DFT results

[DFT (r2SCAN)] CsAuSe₂S(001) surface in C2/c, monoclinic, 14.1 Å film: surface energy per unit area = 0.11 J m⁻²
[rVV10] SnGe₂Te₃ in P3m1, trigonal: directional harmonic mean hole mass ⟨1/m_h*⟩⁻¹ = 0.229 m_0
[r2SCAN+SOC] BaSr₄Ca(101) surface in P4/mmm, tetragonal, 13.3 Å film: electron work function = 2.49 eV
[DFT-PBEsol] Ru₂IrSi₃ in P4/mmm, tetragonal: volume per atom = 12.6 Å^3/atom
[DFT (r2SCAN)] MgSO₄ in Pmn2₁, orthorhombic: unit-cell edge length a = 5.907 angstrom, length of lattice vector b = 4.701 angstrom, c lattice constant = 4.624 angstrom
[DFT-PBEsol] RbCdBiBr₆ in P312, trigonal: ΔH_f = -1.17 eV atom⁻¹
[optB88-vdW] hcp Al in P6₃/mmc, hexagonal, substitutional Pt (Pt_Al), 1 in 36 (remark: doubtful): N(E) within ~0.4 eV of E_F = 0.375 states/eV per atom
[DFT-PBEsol] GeSi5 in Pmn21, (010) surface, 11.6 Å film, hydrogen-capped: theoretical lowest direct band-gap energy E_dir = 0.831 eV
[DFT (r2SCAN)] IrRh₂CoAl₄(101̄0) surface in R3̄m, rhombohedral, 4.8 Å film: N(E) within ~0.2 eV of E_F = 0.465 states/eV per atom, spin polarization around the Fermi energy = -20.16 %, maximum local spin moment = 1.761 Bohr magnetons
[HSE03] TaGa2Al in I4/mmm, (100) surface, 15.2 Å film: N(E) within ~0.2 eV of E_F = 0.286 states/eV per atom
[GAM] MgLaNO in Pca2₁, orthorhombic, Bi substituting for Mg (Bi_Mg), 1 in 8 (remark: doubtful: it includes the strain energy of another functional's geometry): substitution energy E_sub = 4.35 eV
[MS2] NiCuGa₄ in Fmmm, orthorhombic: N(E) within ~0.4 eV of E_F = 0.423 states/eV per atom